- C₁₀Br₈N₂ (No. 14): vdW-DF3-opt1 (remark: doubtful: it includes the strain energy of another functional's geometry) enthalpy of formation 0.32 eV per atom
- Co₃Sn₂ (No. 123), in the unit cell of Co₃Ga₂: optPBE-vdW largest atomic spin magnetic moment 1.411 μ_B
- HfAu2 (I4/mmm), at 9 GPa: SevenNet-l3i5 (machine-learned potential) volume 17.8 Å³/atom
- Nb5Ir7 (Pmm2), +3.6% biaxial strain in the (001) plane, other dimensions held: DFT (LDA) electronic density of states near the Fermi level (within about 0.4 eV) 0.909 states/eV per atom